How well do first-principles methods describe AlB2-type YbSi2?

Density. Measurements give 7.54 g/cm³ (hexagonal). Calculations give 6.95 g/cm³ with DFT (r2SCAN).